Computed values

With r²SCAN+rVV10, we obtain for Zn2GeSiAs4 (C2) a magnetic moment per atom of 0.0 μB per atom. Calculations on YScAl2C2O2 (R-3m) with DFT (r2SCAN) yield a magnetic moment per atom of 0.0 μB per atom. With hybrid DFT (HSE06), we obtain for Cu2Te (Fm-3m) a magnetic moment per atom of 0.0 μB per atom. With DFT (PBE), we obtain for LaPtBC (P4/nmm) a magnetic moment per atom of 0.0 μB per atom. Calculations on InTaO3 (R-3) with r²SCAN+rVV10 yield a magnetic moment per atom of 0.0 μB per atom. Calculations on CaLa2Bi3 (Immm) with r²SCAN+rVV10 yield a magnetic moment per atom of 0.0 μB per atom. Calculations on RbTlO2 (R-3m) with hybrid DFT (HSE06) yield a magnetic moment per atom of 0.0 μB per atom. With r²SCAN+rVV10, we obtain for Rb2KH2(BH4) (P3m1) a magnetic moment per atom of 0.0 μB per atom.